crystal	space group	experimental value	theory	static permittivity
triclinic lutetium gallium zirconium fluoride (Lu3GaZr2F20)	P1	-	r2SCAN	7.9
monoclinic PbP2O6	P2_1/c	PbP2O6 (amorphous): static permittivity = 15.6 (glass)	r2SCAN	11.9
orthorhombic bismuthyl iodate (BiO(IO3))	Pca2_1	-	r2SCAN+rVV10	28.4
trigonal titanium disulphide (TiS2)	P-3m1	static permittivity = 80.1 (in the basal plane, lattice plus electronic part, without free carriers, infrared reflectivity)	r2SCAN	117.4
monoclinic lutetium scandium tungsten nitride (LuScW2N6)	Pc	-	r2SCAN+rVV10	64.0
rhombohedral potassium gallium disulfide (KGaS2)	R-3m	-	r2SCAN	15.9
cubic ordered Mg0.75Zn0.25O	Pm-3m	-	r2SCAN	12.3
tetragonal sodium lithium radium fluoride (NaLiRa2F6)	P4/mmm	-	r2SCAN	18.7
trigonal lithium magnesium tin fluoride (Li10MgSn6F36)	P312	-	r2SCAN+rVV10	4.1
cubic Cs6HTe2F	Fm-3m	-	r2SCAN+rVV10	10.5
orthorhombic cesium copper niobium telluride (Cs2CuNbTe4)	Fddd	-	r2SCAN+rVV10	7.8
orthorhombic SiOSe	Cmc2_1	-	r2SCAN+rVV10	5.9
monoclinic sodium hexafluoroarsenate(V) (NaAsF6)	Cm	-	r2SCAN	3.4
CaMg2Sb2	P-3m1	-	r2SCAN	15.0
PbLa2Se4	I-42d	-	r2SCAN+rVV10	43.5
Al2O2(C4O4)	C2/m	-	r2SCAN+rVV10	5.4